Computed values

We ran ωB97X-D3(BJ) on the activated complex through which SiHCl$_3$ and AlH$_3$ exchange ligands in the gas phase to form SiH$_2$Cl$_2$ and AlH$_2$Cl (singlet reaction channel) and found that its length of the breaking Si–Cl bond is 2.13 Å, its Si-Cl Mayer bond order (breaking bond) is 0.93, its length of the breaking Al–H bond is 1.61 Å, its Al-H Mayer bond order (breaking bond) is 0.71, its incipient Si–H bond distance is 2.11 Å and its Si–H Mayer bond order (forming bond) is 0.22.

When Ga-doped wurtzite Al$_{0.75}$Sc$_{0.25}$N with Ga on 25% of cation sites (0 GPa, Al$_{24}$Sc$_{12}$Ga$_{12}$N$_{48}$ quasirandom supercell, single configuration) is calculated with HSE06, the ε$_⊥$(0) relative to c at fixed strain is 9.29 and the ε$_{zz}$ (static, z ∥ c) at constant strain is 11.81.

We ran rev-vdW-DF2 on the reaction SiHF* → SiH* + F* on Si-terminated tetragonal WSi2(112) (remark: the surface itself rearranges) and found that its breaking F-Si bond distance at the TS is 1.72 Å, its magnitude of the TS imaginary frequency with the slab atoms held fixed is 26 cm⁻¹, its net QTAIM charge on the adsorbate in the transition state is -0.23 e and its ΔZPE‡ (forward) is -0.02 eV.

When the gas-phase dissociation GaMe(NH3) → Ga(NH3) + CH3 is calculated with ωB97M-V//ωB97X-D3(BJ) (remark: not checked against measurements), the D_0 is 2.65 eV.